Within r²SCAN+rVV10, Zr<sub>2</sub>NaSe<sub>3</sub>Br<sub>3</sub> [P31m] is found to have a magnetization M of 0.00 μB per atom. Cu15Si4-type Li<sub>15</sub>Ge<sub>4</sub> was studied in r2SCAN, where its calculated band gap equals 0.00 eV.